First-principles data

vdW-DF3-opt2 predicts that C2H9N11O8 (C2/c) has a hole mass (harmonic mean over directions) of 5.618 m_e.

r²SCAN+D3(BJ) predicts that C10H18Br2N4Te2Sn (P-1) has a density of 2.689 g/cm³, a mean distance to the nearest neighbour of 1.239 Å, a lattice constant a of 7.089 Å, a lattice constant b of 7.647 Å, a lattice constant c of 8.746 Å and a mean distance from the Te site to its first shell of neighbours of 2.074 Å.